DFT results

Calculations on the point defect Al(In) in chalcopyrite InCuSe₂ (1-in-8 replacement) with WC (remark: doubtful: it includes the strain energy of another functional's geometry) yield a ΔE_sub of -0.74 eV.
Calculations on the point defect Sb(Ge) in HfGeO₄ (Cmmm) ((010) biaxial strain ε_∥ = -0.8% (ordered-cell indexing), 1 of 4 sublattice sites) with MACE-MPA-0 (machine-learned potential) yield a ΔE_sub of 1.18 eV.
With LDA, we obtain for the point defect Sn(Al) in 2H-AlAgO₂ (1-in-8 replacement) (remark: doubtful: it includes the strain energy of another functional's geometry) a ΔE_sub of 5.98 eV.
With AM05, we obtain for the point defect Ba(La) in Al₆La (P4/nbm) (1-in-4 replacement) (remark: doubtful: it includes the strain energy of another functional's geometry) a ΔE_sub of 1.41 eV.